At the scalar-relativistic Hartree-Fock level, an isolated pair of neutral C and Os atoms (lowest electronic state found, spin-unrestricted) (remark: unlike r2SCAN's) shows a number of unpaired electrons (n<sub>α</sub> − n<sub>β</sub>) at r = 0.2 Å of 2, a number of unpaired electrons (n<sub>α</sub> − n<sub>β</sub>) at r = 0.25 Å of 2, a number of unpaired electrons (n<sub>α</sub> − n<sub>β</sub>) at r = 0.8 Å of 2, a number of unpaired electrons (n<sub>α</sub> − n<sub>β</sub>) at r = 0.9 Å of 2 and a number of unpaired electrons (n<sub>α</sub> − n<sub>β</sub>) at r = 1 Å of 2.